rVV10 predicts that substitutional As on the Si site (site 1 of 4) in trigonal ordered Ge0.75Si0.25 (space group P3m1) (1 in 12) (remark: doubtful) has a total spin magnetic moment of the cell of 0.259 Bohr magnetons and a maximum spin magnetic moment on a single atom of 0.017 Bohr magnetons.
r2SCAN predicts that a neutral P vacancy defect (next to 4 Al) in hexagonal Al2GaP3 (space group P6_3mc) (36-atom cell) has a total spin magnetic moment of the cell of 1 Bohr magnetons and a maximum spin magnetic moment on a single atom of 0.076 Bohr magnetons.
PBEsol predicts that substitutional Hf on the Y site (6-fold site) in orthorhombic Y2MgO4 (space group Imma) (1 in 8) (remark: doubtful) has a total spin magnetic moment of the cell of 0.118 Bohr magnetons and a maximum spin magnetic moment on a single atom of 0.014 Bohr magnetons.
TM gives a neutral As vacancy defect (site 3 of 7) in rhombohedral Ga2In5As7 (space group R3m) (42-atom cell) (remark: doubtful: the moment doesn't fit the electron count, so bands are partly filled on this k-mesh) a total spin magnetic moment of the cell of 0.555 Bohr magnetons and a maximum spin magnetic moment on a single atom of 0.063 Bohr magnetons.